Simulation summary

formula; symmetry; case; functional; remark; net magnetic moment μ [μB per atom]
CrY2N; R-3m, No. 166; under biaxial strain of +3% in the (0001) plane; PBEsol+SOC; -; 0.9
Co3RuSc2; R-3m, No. 166; -; SCAN+rVV10; -; 0.7
Mn2AlB2 MAB phase; Cmmm; -; PBEsol+SOC; -; 0.2
copper metasilicate (CuSiO3); Pmma, No. 51; -; PBEsol+SOC; not the ground state; 0.2
Ti2VSe4Te2; C2/m, No. 12; -; rVV10; -; 0.2
elpasolite CuNaK2F6; -; -; MS1; -; 0.2
CrLuY2O; P4/mmm, No. 123; under an applied pressure of 15 GPa; DFT-LDA; -; 0.6
Bi3Eu2; Immm, No. 71; -; LDA (VWN); -; 2.7
Ag3Co2; R-3m, No. 166; -; DFT-LDA; -; 0.7
CrTa3; P4/mmm, No. 123; at the lattice parameters of Ta3W; rSCAN; doubtful: the cells may be in different spin or electronic states, so their differences needn't come from the stated change; 0.4
CuNiBa; P-6m2, No. 187; at the lattice parameters of BaNiZn; GGA-PBEsol; -; 0.0
RhInNa2Cl6; R3, No. 146; at the lattice parameters of Na2LiRhCl6; optB88-vdW; -; 0.2
Mg3CoMn6O16; P3m1; -; r2SCAN0; not the ground state; 0.8
Al3Gd2LaTe6; P1, No. 1; -; GGA-PBEsol; -; 1.2
NdKSe2; R-3m, No. 166; -; HISS; -; 0.8
CuHgCdMgO4; Cm, No. 8; -; GGA-PBEsol; -; 0.1
GaAlMn2LaC; P4mm, No. 99; -; MS-PBEl; -; 0.3
Mn4Ca2N2AsP; Amm2, No. 38; -; AM05; not the ground state; 0.4
MnFe2ZnN; P4/mmm; +2% biaxial strain in the (110) plane; vdW-DF-C09; -; 1.4
Er2ScInO; P4/mmm; -; WC; -; 0.9
AlFe8; I4/mmm, No. 139; -; mBEEF; -; 2.3
Mo4RuNb; Cmm2, No. 35; -; r²SCAN; -; 0.2
vanadium ditelluride (VTe2); P-6m2, No. 187; +2% (0001) biaxial strain, out-of-plane dimension fixed; HSE; -; 0.3
Fe2CaSi2; I4/mmm, No. 139; under uniaxial strain of -1% in the [100] direction; HSE; -; 1.1
Co2AgAl; P3m1; +2% uniaxial strain along [1-100]; HSE; -; 1.0
TiYSe; P4/nmm, No. 129; -; r²SCAN; -; 0.3
Co2ZrP2; I4/mmm, No. 139; -; SOGGA; -; 0.2
AlMn2Mo; Fm-3m, No. 225; under biaxial strain of -1.5% in the (001) plane; r²SCAN; doubtful; 1.3
Ni2PtCoFe2; P4mm, No. 99; under biaxial strain of -2.4% in the (110) plane; HSE; doubtful: it relaxed to a cell whose proportions differ from the given one's by over 8%; 1.8
MnAl; Pm-3m; -; optB88-vdW+SOC; -; 1.0
InNiPdCd; F-43m, No. 216; at the lattice parameters of MgPdNiIn; GGA-PBEsol; -; 0.0
Al4Au4VNb3; C2/m, No. 12; -; GGA-PBEsol; -; 0.1